First-principles data

crystal, case, functional, remark, transition state energy ETS referenced to the free reactants [eV], reverse energy barrier ΔE‡ relative to an intermediate [eV]
(101)-oriented α-cristobalite SiO2 with 4.9 single surface silanol groups per square nanometer, "etch step (*CH2)(*O)2SiF + HF(g) + NH3(g) → (*CH2)(*O)SiF2 + *OH + NH3(g) (HF breaking the Si-O back bond, with NH3 as the proton's relay; CH2 in place of one of the site's O neighbours), cell area 1.63 nm²", r²SCAN+rVV10, this method missed its lab check on barriers, -0.51, 0.13